1. CdNi5B4 (No. 12): r2SCAN volume 9.2 Å³/atom